First-principles data

Task: estimate the HSE06+D3(BJ) result for PtTeS (P3m1).
Answer: volume 19.4 Å³/atom

Task: estimate the HSE06 hybrid DFT result for Ti3RhNi2 (P4/mmm).
Answer: shear modulus (Hill average) 21.25 GPa, Young's modulus (Hill average) 61.20 GPa, elastic constant C11 222.0 GPa, elastic constant C12 197.7 GPa, elastic constant C13 109.8 GPa and elastic constant C33 259.2 GPa